## TiTaH3 (titanium tantalum hydride) (space group P4/nmm)
r2SCAN results
highest Γ-point phonon frequency without LO–TO splitting: 1398 1/cm
minimum optical vibrational frequency: 124 1/cm
vibrational frequency of hydrogen moving in phase with its own copies: 1239 1/cm

## LuYRh4 (space group F-43m)
r2SCAN+rVV10, for the best-conducting or the mean polarisation results
lowest plasmon energy (best-conducting or mean polarization): 10.03 eV

## CaGeO3 perovskite (space group Pnma)
r2SCAN results
static relative permittivity: 18
measured: static permittivity = 25 (perovskite, approximate, decompressed high-pressure phase, infrared reflectivity)

## intermetallic Li2Rh3AgBi3 (space group P63/mcm)
r2SCAN+rVV10 results
magnetization M: 0.0 Bohr magnetons per atom